* zinc-blende GaAs: PBE K0 61 GPa; vs experiment: bulk modulus 75.4 GPa (298 K, adiabatic)
* Li (space group #229): optB88-vdW K0 14 GPa; vs experiment: bulk modulus 11.402 GPa (bcc, 298 K, annealed)